Simulation summary

Crystal & Space group & Case & Functional & Remark & Result \\
\hline
half-Heusler ZrPdGe(110) slab & - & 10.8 Å thick & LAK & doubtful: the gap is so narrow that the bands may be crossed or inverted & calculated E$_g$^dir 0.262 eV \\
GaAl3P2As2 & P3m1 & (11-20) surface, 7.9 Å film & LDA & doubtful: it includes the strain energy of another functional's geometry & surface formation energy 0.87 J/m² \\
Ba$_5$ZnIn$_2$ & - & thin film exposing the (010) face, ~7 Å thick, indexed on the ordered crystal's axes, outermost Ba replaced by La & r²SCAN & - & DOS near E$_F$ (about ±0.2 eV) 1.098 states/eV per atom \\
rhombohedral WMoS$_3$Te & R3m, no. 160 & neutral tellurium vacancy, 54-atom simulation cell & DD-r2SCANH & - & calculated largest energy gap near the Fermi level 0.814 eV; calculated energy gap between occupied and unoccupied states 0.814 eV \\
antifluorite dimagnesium carbide & - & chlorine substituting for carbon, site fraction 1/16 & GGA-PBEsol & doubtful & substitution energy 0.85 eV \\
D022 titanium trialuminide & I4/mmm, no. 139 & magnesium substituting for titanium, x_Mg = 11.1% & vdW-DF3-opt2 & - & DOS near E$_F$ (about ±0.4 eV) 0.440 states/eV per atom \\
Ag9Cu9Al17In & R3m & - & GGA-PBEsol & - & DOS near E$_F$ (about ±0.4 eV) 0.304 states/eV per atom \\
cubic LiNbFeSn & F$\bar{4}$3m, no. 216 & - & r2SCAN+rVV10 & - & conduction-band effective mass 0.43 m0 \\